First-principles data

1. Mg$_{3}$Al$_{2}$Se$_{6}$ (R3), T = 600 K: r²SCAN+rVV10 lattice thermal conductivity κ$_{L}$ 2.1 W m-1 K-1, lattice thermal conductivity without isotope scattering 2.2 W m-1 K-1, phonon thermal conductivity κ$_{ph}$ in grains of size 100 nm 1.5 W m-1 K-1, phonon thermal diffusivity 1.4 mm²/s, heat capacity at constant volume (C$_{v}$) 1.55 MJ/(m³ K), heat-capacity-weighted anharmonic phonon linewidth as a percentage of frequency 2.9
2. GaSiO$_{3}$ (P$\bar{3}$1m): r²SCAN average phonon frequency of the Ga atoms 229 cm⁻¹, average phonon frequency of the Si atoms 527 cm⁻¹, average phonon frequency of the O atoms 564 cm⁻¹
3. Ru2TiGe (Fm-3m): r²SCAN dominant Raman mode frequency 248 cm⁻¹
4. InSbS (C2/m), T = 600 K: r²SCAN+rVV10 heat-carrier mean free path (median) 18 nm, median speed of heat-carrying phonons 1.5 km/s, median lifetime of the phonons responsible for heat conduction 11 ps
5. Cu$_{2}$ZnSnS$_{4}$ (P$\bar{4}$2c): r²SCAN highest longitudinal-optic (LO) polar mode frequency 357 cm⁻¹
6. BiNiO(AsO4) (P-1), at 300 K: r²SCAN+U κ$_{lat}$ (a axis) 5.3 W m-1 K-1, phonon thermal conductivity along b 4.7 W m-1 K-1, phonon thermal conductivity parallel to c 4.9 W m-1 K-1
7. Ca$_{2}$Ga$_{2}$SiO$_{6}$(OH)$_{2}$ (I$\bar{4}$2m): r²SCAN convex hull distance ΔE$_{hull}$ 0.0 meV/atom, cohesive energy of the solid 5.28 eV atom⁻¹, ρ 3.53 g/cm³
8. In$_{2}$Se$_{2}$S (C2/m), T = 300 K: r²SCAN+rVV10 κ$_{lat}$ (a axis) 0.68 W m-1 K-1, phonon thermal conductivity along b 3.8 W m-1 K-1, phonon thermal conductivity parallel to c 2.6 W m-1 K-1
9. SrCa4Se5 (C2/m), at 600 K: r²SCAN+rVV10 cutoff frequency for 50% of the phonon heat transport 66 cm⁻¹, cutoff frequency for 90% of the phonon heat transport 126 cm⁻¹
10. Rb$_{2}$Te$_{2}$ (P$\bar{6}$2m): r²SCAN+rVV10 and r²SCAN Fröhlich α (electrons) 2.17, stabilisation energy of the electron polaron 29 meV, electron polaron effective mass 0.58 m_0, α$_{h}$ 3.49, binding energy of the hole polaron 46 meV, polaron-renormalised hole mass 3.2 m_0
11. ZnGeAsP (Cc): r²SCAN (remark: signs depend on the cell's orientation) e$_{11}$ component of the piezoelectric stress tensor -0.08 C/m², e$_{12}$ component of the piezoelectric stress tensor -0.03 C/m², e$_{13}$ component of the piezoelectric stress tensor -0.04 C/m², e$_{15}$ component of the piezoelectric stress tensor 0.07 C/m², e$_{24}$ component of the piezoelectric stress tensor -0.07 C/m², e$_{26}$ component of the piezoelectric stress tensor 0.03 C/m²
12. AgAlGeSe$_{4}$ (I$\bar{4}$), mobile holes (h⁺): HSE06 with spin–orbit coupling Seebeck coefficient α for a doping density of 1e+18/cm³ at 600 K 768 μV K⁻¹, Seebeck coefficient α for a doping density of 1e+19/cm³ at 600 K 570 μV K⁻¹, Seebeck coefficient α for a doping density of 1e+20/cm³ at 600 K 374 μV K⁻¹, Seebeck coefficient α for a doping density of 1e+21/cm³ at 600 K 183 μV K⁻¹
13. MgCoF$_{4}$ (I4$_{1}$md): r²SCAN+U magnetic moment 0.0 μ_B/atom
14. BeCdSi2As4 (I-4), holes: r²SCAN with spin–orbit coupling peak thermoelectric power factor per relaxation time at 300 K for a thermopower magnitude of 100 μV/K or more 8.4 ×10¹⁰ W/(m K² s)
15. Sr$_{2}$BiNiO$_{6}$ (I4/m): r²SCAN+U average phonon frequency ⟨ω⟩ 285 cm⁻¹, Debye characteristic temperature from the first moment of the phonon spectrum 547 K, largest phonon DOS gap 40 cm⁻¹, energy of zero-point lattice vibrations 53.0 meV/atom, c$_{V}$(298 K) 0.386 kJ/(kg K)
16. α-TeO$_{2}$, electrons in the conduction band: r²SCAN with spin–orbit coupling Seebeck coefficient α for a doping density of 1e+18/cm³ at 300 K -658 μV K⁻¹, Seebeck coefficient α for a doping density of 1e+19/cm³ at 300 K -460 μV K⁻¹, Seebeck coefficient α for a doping density of 1e+20/cm³ at 300 K -265 μV K⁻¹, Seebeck coefficient α for a doping density of 1e+21/cm³ at 300 K -96 μV K⁻¹